Simulation summary

Calculations on Cu2MgSiS3Te (Cm) with HISS yield an average electron effective mass of 0.34 m_e. With r2SCAN meta-GGA, we obtain for ordered Mg0.5Hg0.5Se0.75Te0.25 (P3m1) an average electron effective mass of 0.06 m_e. Calculations on Be3CdSe2Te2 (C2) with r2SCAN meta-GGA yield an average electron effective mass of 0.49 m_e. Calculations on Al4GeO8 (C2/m) with r2SCAN+D3(BJ) yield an average electron effective mass of 0.43 m_e. With mBJ, we obtain for Al4NPSbAs (I-4) (remark: doubtful) an average electron effective mass of 0.32 m_e. Calculations on ZnInAlS4 (I-4) with r2SCAN meta-GGA yield an average electron effective mass of 0.28 m_e. With optB86b-vdW, we obtain for Cd6S2Te3Se (P1) an average electron effective mass of 0.06 m_e. With TASK, we obtain for CsRbZnSe (F-43m) an average electron effective mass of 0.43 m_e. Calculations on Ca2SnTe3 (Immm) with TASK yield an average electron effective mass of 0.13 m_e. Calculations on ordered Cd0.75Zn0.25Se0.25Te0.75 (Cm) with HSE06 hybrid DFT yield an average electron effective mass of 0.11 m_e. With SOGGA11, we obtain for ordered Ga0.6Al0.4As0.8Sb0.2 (Imm2) an average electron effective mass of 0.10 m_e. With DFT-LDA, we obtain for Zr4Rh4Bi3Sb (P-43m) an average electron effective mass of 1.65 m_e. Calculations on ordered Mg0.2Zn0.8S0.8Se0.2 (R3m) with TASK yield an average electron effective mass of 0.25 m_e. Calculations on Zn3NCl2I (Pm) with GLLB-SC yield an average electron effective mass of 0.30 m_e. Calculations on BaSrZnP2 (Cmc21) with DFT (PBEsol) yield an average electron effective mass of 0.33 m_e. With MS1, we obtain for Pb3ZnSTeSe2 (Amm2) an average electron effective mass of 0.31 m_e. With r2SCAN meta-GGA, we obtain for caesium niobate (P4mm) (remark: doubtful) an average electron effective mass of 0.53 m_e. Calculations on InGa5P3As3 (P3m1) with HLE16 yield an average electron effective mass of 0.09 m_e. Calculations on BaSnSeO6 (P312) with r2SCAN+D3(BJ) yield an average electron effective mass of 0.52 m_e. Calculations on ordered Cs0.5Na0.5LiSe (P4mm) with r2SCAN meta-GGA yield an average electron effective mass of 0.33 m_e. With r2SCAN+D3(BJ), we obtain for BaB2GeO6 (R-3) an average electron effective mass of 1.16 m_e. Calculations on ordered RbCd0.5Zn0.5F3 (Fm-3m) with GAM yield an average electron effective mass of 0.45 m_e. Calculations on CdSb2PbO6 (R3) with r2SCAN meta-GGA (remark: doubtful) yield an average electron effective mass of 0.79 m_e. Calculations on Ba3Ga2WO9 (P-3m1) with DFT-LDA (remark: doubtful) yield an average electron effective mass of 1.42 m_e. Calculations on TeSe3O12 (P2) with r2SCAN meta-GGA yield an average electron effective mass of 0.44 m_e. Calculations on ordered Mo0.75W0.25S3 (P4) with DFT-LDA yield an average electron effective mass of 0.37 m_e. With HSE06 hybrid DFT, we obtain for ordered Hg0.2Mg0.8S (I-4m2) an average electron effective mass of 0.29 m_e. With vdW-DF2, we obtain for Cs2SnGeF2Br4 (Pm) an average electron effective mass of 0.73 m_e. Calculations on Ca2MgSe3 (P-3m1) with r2SCAN meta-GGA yield an average electron effective mass of 0.43 m_e. Calculations on LuAl2N3 (Imm2) with HSEsol yield an average electron effective mass of 0.46 m_e. Calculations on Pb2TiSnO6 (P4mm) with WC yield an average electron effective mass of 0.76 m_e. Calculations on Ca2CN2I2 (C2/m) with GLLB-SC yield an average electron effective mass of 0.50 m_e.